Computed values

Compound; Space group; Case; Functional; Remark; Energy of formation [eV]
trigonal HfSnSe2Te2; P-3m1, #164; neutral Sn-on-Se antisite defect (Sn_Se), 24-atom cell, from the pure elements; MS-B86bl; doubtful: it includes the strain energy of another functional's geometry; 1.5
orthorhombic UPd5Al2; Fmmm, #69; neutral Al vacancy (V_Al), 32-atom cell, from the pure elements; DFT-PBEsol; -; 2.0
trigonal MgAuP; P3m1, #156; neutral P vacancy (V_P) (7-fold site), 24-atom cell, from the pure elements; PET-MAD-S 1.6 (machine-learned potential); -; 2.1
monoclinic Rh2AsBi; P2_1/c, #14; neutral Bi vacancy (V_Bi), 32-atom cell, from the pure elements; BEEF-vdW; doubtful: it includes the strain energy of another functional's geometry; 1.6
tetragonal MgPd2Ag; P4/mmm, #123; neutral Ag-on-Mg antisite defect (Ag_Mg), 32-atom cell, from the pure elements; rev-vdW-DF2; doubtful: it includes the strain energy of another functional's geometry; 1.7
orthorhombic Cu2InAlO4; Pmma, #51; neutral O vacancy (V_O) (next to 2 Al, 1 Cu and 1 In), 32-atom cell, from the pure elements; DFT (r2SCAN); -; 4.1
Ti2Ru3RhAl2; Pmm2; neutral Rh vacancy, 32-atom cell, from the pure elements; BLYP; doubtful: it includes the strain energy of another functional's geometry; 2.0
trigonal Hf3ZrSe7Te; P3m1, #156; neutral Se vacancy (V_Se) (site 5 of 7), 36-atom cell, from the pure elements; optB86b-vdW; doubtful: it includes the strain energy of another functional's geometry; 3.7
monoclinic In5Al3As8; Pm, #6; neutral As vacancy (V_As) (site 8 of 8), 32-atom cell, from the pure elements; hybrid DFT (HSE06); doubtful: it includes the strain energy of another functional's geometry; 3.3
Au5Ag4Zn4; P-1; neutral Au interstitial, 26-atom cell, from the pure elements; r2SCAN+SOC; doubtful: it includes the strain energy of another functional's geometry; 0.9
triclinic Pb5CdSe3Te3; P1, #1; neutral Pb vacancy (V_Pb) (next to 1 Se and 5 Te), 24-atom cell, from the pure elements; DFT-PBEsol; -; 2.0
hexagonal Co3Ni; P6_3/mmc, #194; neutral interstitial H atom (H_i), 24-atom cell, Co-rich; PET-OMat-S (machine-learned potential); -; 0.1
Pd2NiZn; Fm-3m; neutral Ni-on-Pd antisite, 32-atom cell, from the pure elements; DFT (r2SCAN); doubtful: the cells may be in different spin or electronic states, so their differences needn't come from the stated change; 0.5
orthorhombic caesium lead chloride; Pnma, #62; neutral Cl vacancy (V_Cl) (site 2 of 2), 40-atom cell, from the pure elements; r2SCAN+rVV10; doubtful; 3.7
tetragonal NiCu2Al4; I4/mmm, #139; neutral Al-on-Ni antisite defect (Al_Ni), 28-atom cell, from the pure elements; AM05; doubtful: it includes the strain energy of another functional's geometry; 2.4
Sc3Co2Zn3; P-62m; neutral Zn interstitial, 24-atom cell, from the pure elements; DFT (r2SCAN); -; -0.1